Computed values

Crystal  Symmetry  System  Method  Result  measured
NbMoSi  P-62m  (10-10) surface, 11.9 Å film  GGA-PBEsol  electronic density of states near the Fermi level (within about 0.2 eV) 0.597 states/eV per atom  -
wadsleyite-type Zn2SiO4  -  niobium substitutional on silicon (Nb(Si)), on 1 of 4 sublattice sites  DD-RSH-CAM  calculated largest energy gap near the Fermi level 3.095 eV; total magnetic moment per cell 1 μB; largest on-site spin moment 0.767 μB  undoped Zn2SiO4 (willemite, R-3): band gap = 5.4 eV